L12 ZnPt3 in Pm-3m (at the lattice parameters of CoPt3) was studied in HSE06, where its minimum optical phonon frequency ω_min at the Γ point (imaginary modes negative) equals 113.8 cm⁻¹.
Within PET-OMat-S (machine-learned potential), monoclinic Mo1 Zr5 in C2/m (biaxially strained by +2.4% in the (001) plane) is found to have a minimum optical phonon frequency ω_min at the Γ point (imaginary modes negative) of 32.27 cm⁻¹.
orthorhombic Au2 Cs3 I1 in Immm was studied in r2SCAN+D3(BJ), where its calculated minimum direct band gap equals 3.134 eV.
trigonal Ge4 Pb5 Si3 in P3m1 (at the lattice parameters of Sn5Ge4Si3) was studied in sX-LDA, where its calculated electronic band gap equals 0.0 eV.
Ti3NbC4 in R-3m was studied in GFN1-xTB (tight binding), where its bulk modulus K equals 264 GPa.
Ta2Hf2MoP5 in P-6m2 was studied in PET-OMat-S (machine-learned potential), where its minimum optical phonon frequency ω_min at the Γ point (imaginary modes negative) equals 70.32 cm⁻¹.
trigonal Pb2 S1 Se2 Sn1 in P-3m1 (biaxially strained by -1% in the (10-10) plane) was studied in PBEsol (remark: without LO-TO splitting), where its top zone-centre optical mode equals 205 cm⁻¹.
orthorhombic Ni1 Ru1 W2 in Pmm2 (+2% uniaxial strain parallel to [001]) was studied in r2SCAN (remark: doubtful: the average over energy may be far from the value at the Fermi level itself, and can even change the other way), where its DOS within ~0.2 eV of EF equals 0.906 states/eV per atom.
Zn4SeTe3 in Pmm2 was studied in Stillinger-Weber (force field), where its mean atomic volume equals 27 Å³/atom.
ZrHf3N4 in I4/mmm was studied in WC (remark: doubtful: it includes the strain energy of another functional's geometry), where its formation energy equals -2.2 eV per atom.
monoclinic Ba2 F1 N2 in C2/c (biaxially strained by -1% in the (001) plane) was studied in r2SCAN, where its a-axis length equals 13.77 Å, its unit-cell parameter b equals 4.139 Å, its c-axis lattice parameter equals 7.079 Å, its crystal density equals 5.462 g cm⁻³, its mean nearest-neighbor separation equals 2.078 Å and its minimum first-shell distance around N equals 1.282 Å.
Within r2SCAN, ZrZn2 in P-62m (remark: doubtful) is found to have an e-ph resistivity at 300 K (I ∥ ab) of 113.6 μΩ·cm, a 300 K lattice-scattering resistivity along c of 63.53 μΩ·cm, a λe-ph of 0.245 and an average distance an electron travels between collisions at 300 K of 7.160 nm.
MoCrB2 in Amm2 was studied in HSE06, where its calculated electronic band gap equals 0.0 eV.
Within r2SCAN, rhombohedral Al1 As1 Ga1 P1 in R3m is found to have a minimum optical phonon frequency ω_min at the Γ point (imaginary modes negative) of 78.28 cm⁻¹.
C40 vanadium disilicide (biaxially strained by +2% in the (11-20) plane, cell otherwise fixed) was studied in MS0, where its DOS within ~0.2 eV of EF equals 0.551 states/eV per atom, its strain energy equals 15.66 meV/atom and its average in-plane stress (tensile positive) equals 9.235 GPa.
cubic Cd1 Rh2 in Fd-3m was studied in OFR2, where its mean atomic volume equals 16 Å³/atom.